First-principles data

## silver indium sulfide (AgInS<sub>2</sub>) [R-3m, No. 166], (10-11)-oriented surface, terminated by a half-occupied layer of Ag, with S beneath
r²SCAN results
calculated gap at face: 0.40 eV

## monoclinic wolframite scandium niobate, Cl<sub>O</sub> center, Wyckoff position 4g (0.24, 0.11, 0.59)
r2SCAN with HSE06 band edges results
emission width at 300 K (hole capture at charge 0): 0.62 eV